Calculated properties

According to r²SCAN, Au2PtMg5 in Pbam has a mean Bader basin volume (Mg) of 6.2 Å³, a mean Bader basin volume (Pt) of 39.0 Å³ and a mean Bader basin volume (Au) of 36.6 Å³.
According to r2SCAN+rVV10, Re2Cs3NCl10 in I4/mmm has a mean Bader basin volume (Cs) of 35.9 Å³, a mean Bader basin volume (Re) of 12.5 Å³, a mean Bader basin volume (N) of 13.7 Å³ and a mean Bader basin volume (Cl) of 30.8 Å³.